DFT results

r2SCAN+rVV10 predicts that FrK2Ag3Bi2 [R-3m] has a mean Bader basin volume (Fr) of 44.0 Å³, a mean Bader basin volume (K) of 22.7 Å³, a mean Bader basin volume (Ag) of 28.6 Å³ and a mean Bader basin volume (Bi) of 45.7 Å³.